Computed values

- a free-standing (001) film of 2 cation layers cut from anatase (I41/amd) TiO2, bare: LDA on r²SCAN+rVV10 geometries (remark: not checked against measurements; these methods wrongly put other TiO2 phases below rutile) formation energy from the bulk rutile polymorph (P42/mnm) 1126.6 meV per cation, energy of the parent bulk crystal relative to bulk rutile (P42/mnm) -35.8 meV per cation